When an Al atom (bonded to F and 2 C, and to O of the surface) of intact adsorbed AlMe2F on (0001)-oriented α-Al$_2$O$_3$ with its surface hydroxylated to 15.3 bridging OH per nm² (adsorbed at an areal density of 0.73/nm²) is calculated with PBEsol ΔSCF on r2SCAN+rVV10 geometries (remark: its lab check passed, but had no case like this), the Al 2p3/2 relative binding energy (substrate line set to zero) is 0.31 eV.